DFT results

compound	case	functional	remark	result
[Al(C4H4O4)(H2O)5]⁺ cation in water	octahedral, singlet, ligand bound by 1 carboxyl O; ligand, in any protonation state: succinate	B3LYP-D4/C-PCM with no outer waters	-	bond distance between the aluminum centre and the carboxyl O donor atom 1.837 Å; shortest Al–OH2 bond length 1.916 Å; max. aluminum–water bond length r(Al–Ow) 1.941 Å
acetylacetone (enol) adsorbed on Si(100)-(2×1), with one H on each dimer atom	coverage 0.85 per nm², intact	ωB97M-V//r²SCAN+rVV10	not checked against measurements; at best metastable, as a reacted form is lower in r2SCAN+rVV10	electronic adsorption energy ΔE_ads, exothermic negative -0.55 eV